DFT results

TiIr7 (Fm-3m, no. 225) | r²SCAN | average DOS within approximately ±0.2 eV of the Fermi level 0.683 states/eV per atom | polycrystalline shear modulus in the Voigt-Reuss-Hill approximation 214.5 GPa | polycrystalline Young's modulus (Hill) 534.5 GPa | c11 571.6 GPa | c12 239.7 GPa | c44 254.8 GPa
K2Cd (P6/mmm), on the lattice of K2Ag | HSE (remark: doubtful) | average DOS within approximately ±0.2 eV of the Fermi level 0.573 states/eV per atom | average vF 6.240 10⁵ m/s
Mg3LiHg2 (P4/mmm, no. 123) | WC | average DOS within approximately ±0.2 eV of the Fermi level 0.245 states/eV per atom
Mg4LaAl3 (P4/mmm), -3% biaxial strain in the (100) plane | GGA-PBEsol | average DOS within approximately ±0.2 eV of the Fermi level 0.351 states/eV per atom | elastic strain energy 12.46 meV per atom | average in-plane stress (σxx + σyy)/2 (tensile > 0) -3.049 GPa
Ti5WCo4 (P4/mmm, no. 123), at 5 GPa | r²SCAN | average DOS within approximately ±0.2 eV of the Fermi level 0.958 states/eV per atom
Zr2CoAs2 (P63/mmc, no. 194) | r²SCAN | average DOS within approximately ±0.2 eV of the Fermi level 0.260 states/eV per atom | polycrystalline shear modulus in the Voigt-Reuss-Hill approximation 75.89 GPa | polycrystalline Young's modulus (Hill) 193.5 GPa | c11 254.1 GPa | c12 112.7 GPa | c13 102.5 GPa
Lu2Pt3Pd3 (Pmmm) | WC | average DOS within approximately ±0.2 eV of the Fermi level 0.778 states/eV per atom
MgCd2Sn2Te5 (R-3m) | revTPSS | average DOS within approximately ±0.2 eV of the Fermi level 0.119 states/eV per atom
FeCo3 (Pm-3m, no. 221), lattice fixed to that of TiCo3 | PBEsol+SOC | average DOS within approximately ±0.2 eV of the Fermi level 1.071 states/eV per atom | maximum spin magnetic moment on a single atom 2.600 μ_B | largest absolute orbital contribution to an atom's magnetic moment 0.083 μ_B
YbPt (Pm-3m, no. 221), under biaxial strain of +2.4% in the (111) plane | MGGAC | average DOS within approximately ±0.2 eV of the Fermi level 0.298 states/eV per atom | average vF 3.716 10⁵ m/s
TaNb4P5 (R-3m, no. 166), at 6 GPa | r²SCAN | average DOS within approximately ±0.2 eV of the Fermi level 0.686 states/eV per atom
Ti3Co2Au3 (P-62m, no. 189), at 2 GPa | r²SCAN | average DOS within approximately ±0.2 eV of the Fermi level 0.689 states/eV per atom
PtAgF6 (R-3, no. 148), +3% uniaxial deformation along [1-100], cell otherwise fixed | DFT-LDA | average DOS within approximately ±0.2 eV of the Fermi level 0.977 states/eV per atom
Co3NiAl2 (Cm, no. 8), under biaxial strain of -0.8% in the (100) plane | GGA-PBEsol | average DOS within approximately ±0.2 eV of the Fermi level 1.106 states/eV per atom | spin polarization around the Fermi energy -36.23 % | maximum spin magnetic moment on a single atom 0.968 μ_B | elastic strain energy 0.387 meV per atom | average in-plane stress (σxx + σyy)/2 (tensile > 0) -0.749 GPa
Pb2Se3 (R-3c, no. 167) | rev-vdW-DF2 | average DOS within approximately ±0.2 eV of the Fermi level 0.944 states/eV per atom
CaNiO (P42/mmc, no. 131), lattice fixed to that of CaNiN | DFT-LDA (remark: doubtful: the average over energy may be far from the value at the Fermi level itself, and can even change the other way) | average DOS within approximately ±0.2 eV of the Fermi level 0.362 states/eV per atom
V5Pd (C2/m, no. 12) | HSE | average DOS within approximately ±0.2 eV of the Fermi level 0.560 states/eV per atom
Mn6Al2O (P-3m1, no. 164) | LAK | average DOS within approximately ±0.2 eV of the Fermi level 0.585 states/eV per atom | spin polarization around the Fermi energy -40.31 % | maximum spin magnetic moment on a single atom 3.650 μ_B
NiAl3 (nickel trialuminide) (Pmmm, no. 47), under biaxial strain of -1.6% in the (001) plane | WC | average DOS within approximately ±0.2 eV of the Fermi level 0.375 states/eV per atom | average vF 7.978 10⁵ m/s
TiRh2Al5 (Cm, no. 8), uniaxial strain ε = +1.6% along [001] | r²SCAN | average DOS within approximately ±0.2 eV of the Fermi level 0.486 states/eV per atom | elastic strain energy 1.922 meV per atom | applied uniaxial stress (σ > 0 for tension) 2.545 GPa
NaRuS3 (R-3, no. 148) | r²SCAN | average DOS within approximately ±0.2 eV of the Fermi level 0.348 states/eV per atom
MnNF (Pmn21, no. 31), at 4 GPa | DFT-LDA | average DOS within approximately ±0.2 eV of the Fermi level 0.495 states/eV per atom | maximum spin magnetic moment on a single atom 1.780 μ_B
Mg3Y4Fe2 (P2/m, no. 10) | r²SCAN | average DOS within approximately ±0.2 eV of the Fermi level 0.782 states/eV per atom | spin polarization around the Fermi energy -7.58 % | polycrystalline shear modulus in the Voigt-Reuss-Hill approximation 23.90 GPa | polycrystalline Young's modulus (Hill) 60.94 GPa | maximum spin magnetic moment on a single atom 2.317 μ_B | Poisson's ratio νH in the Hill approximation 0.275
SnNbSe4 (C2/m, no. 12) | revTPSS | average DOS within approximately ±0.2 eV of the Fermi level 0.456 states/eV per atom